crystal & symmetry & method & remark & E$_{form}$ [eV/atom] \\
\hline
YAlGe & P-6m2 & hybrid DFT (HSE06) & doubtful: it includes the strain energy of another functional's geometry & -0.70 \\
Ca$_6$Se$_3$S$_2$ & C2/m & DFT (LDA) & doubtful: it includes the strain energy of another functional's geometry & -1.93 \\
Ta$_2$CB & P-6m2 & AM05 & - & -0.28 \\
MgYSn$_2$ & P4/mmm & SCAN & - & -0.58 \\
Na$_4$HgP$_2$ & R-3m & PBEsol+D3(BJ) & - & -0.35 \\
CaMgScIn & F-43m & hybrid DFT (HSE06) & - & -0.28 \\
NaBiSTe & R3m & vdW-DF3-opt2 & doubtful: it includes the strain energy of another functional's geometry & -0.69 \\
Mg$_2$LuAg & F-43m & hybrid DFT (HSE06) & doubtful: it includes the strain energy of another functional's geometry & -0.13 \\